According to HSE06//r2SCAN+rVV10, initially bare tetragonal SrTiO3(001), SrO-ended, after replacing 5.0 O per nm² by S (1.21 nm^2 surface supercell) has a highest occupied level of the slab's upper half (relative to vacuum) of -6.25 eV and a lowest unoccupied level of the slab's upper half (relative to vacuum) of -3.82 eV.
At the r2SCAN+rVV10 level, initially bare α-Al2O3(0001), after replacing 10.2 O per nm² by S (1.37 nm^2 surface supercell) (remark: a rebuilt layer, which a real surface needn't reach) shows a highest occupied level of the slab's upper half (relative to vacuum) of -6.92 eV and a lowest unoccupied level of the slab's upper half (relative to vacuum) of -3.22 eV.
According to HSE06//r2SCAN+rVV10, initially bare β-Si3N4(10-10), after replacing 3.0 N per nm² by 3 Br each (1.32 nm² cell) (remark: a rebuilt layer, which a real surface needn't reach; this coverage is unstable against its neighbours, or a lower structure was missed) has a highest occupied level of the slab's upper half (relative to vacuum) of -7.32 eV and a lowest unoccupied level of the slab's upper half (relative to vacuum) of -2.15 eV.
According to HSE06//r2SCAN+rVV10, the initially bare (110) surface of rutile GeO₂ after exchanging 0.9 oxygen atoms per square nanometer for 2 chlorine atoms apiece (1.07 nm^2 surface supercell) (remark: sensitive to the slab's thickness) has a highest occupied level of the slab's upper half (relative to vacuum) of -8.73 eV and a lowest unoccupied level of the slab's upper half (relative to vacuum) of -5.60 eV.